Calculated properties

NaInF4 in I41/amd by r2SCAN → formation energy -2.90 eV/atom
YWN3 in Ima2, #46 by r2SCAN → density 8.65 g/cm³, cohesive energy 6.44 eV/atom